Simulation summary

Calculations on V₂P in Pnma with rev-vdW-DF2 (remark: not checked against measurements) yield a harmonic formation enthalpy at 298 K relative to solid V and black P of -0.798 eV atom⁻¹.